Simulation summary

trigonal Zn6SeTe5 (P-3m1, trigonal) by GGA-PBE => N(E) within ~0.4 eV of E_F 0.346 states/eV per atom
orthorhombic calcium carbonate (Pnma, orthorhombic), biaxial ε_∥ = +2.4%, (001) plane by r²SCAN => distance from O to its farthest first-shell neighbor 1.297 Å, lattice strain perpendicular to the (001) planes -3.804 %
RbLiSr2Cl6 (P4/mmm), at 3 GPa by BLYP => calculated E_g^dir 4.330 eV
2H-germanium carbide, pressure: 3 GPa by HSE06@PBE => calculated electronic band gap 3.27 eV
rhombohedral Hf2NP (R-3m, rhombohedral) by PET-OMat-S (machine-learned potential) => G_Hill 110.3 GPa, Young's modulus (Voigt–Reuss–Hill average) 276.2 GPa, elastic constant C11 310.2 GPa, elastic constant C12 110.9 GPa, elastic constant C13 122.2 GPa, elastic constant C33 339.4 GPa
rhombohedral KScSTe (R3m, rhombohedral), [11-20] axis strained uniaxially by +1.5% by MACE-MPA-0+D3(BJ) (machine-learned potential) => average volume per atom 26.7 Å³ per atom
rhombohedral Cr3FeSi4 (R3, rhombohedral) by GGA-PBE => N(E) within ~0.2 eV of E_F 0.713 states/eV per atom, spin polarization around the Fermi energy -8.36 %, highest spin moment of any atom 0.847 μB
bcc vanadium, pressure: 2.5 GPa by GGA-PBEsol => N(E) within ~0.2 eV of E_F 1.690 states/eV per atom, mean Fermi speed 4.149 10⁵ m/s, melting temperature 2262 K [experiment: V (bcc, Im-3m) at ambient pressure: melting point 2160 K]
CuH4CoO4 (P-1) by HSE => calculated electronic band gap 3.52 eV
hexagonal MoVS4 (P-6m2, hexagonal), biaxial ε_∥ = -2.4%, (0001) plane by PBE+D3(BJ) => average volume per atom 16.2 Å³ per atom
cubic NiSc (Pm-3m, cubic) by MS2 => mean Fermi speed 6.304 10⁵ m/s
WSSe, 2D sheet by r²SCAN (remark: doubtful) => ionization energy 5.98 eV